Task: estimate the DFT-r2SCAN result for TiMnCu$_4$Ga$_2$ (space group P4/mmm).
Answer: d$_{NN}$(Cu–Ga) 2.57 Å, d$_{NN}$(Mn–Cu) 2.57 Å and d$_{NN}$(Ti–Cu) 2.58 Å

Task: estimate the DFT-r2SCAN result for CsCl-type PuRu (space group Pm-3m).
Answer: magnetization M 2.16 μB/atom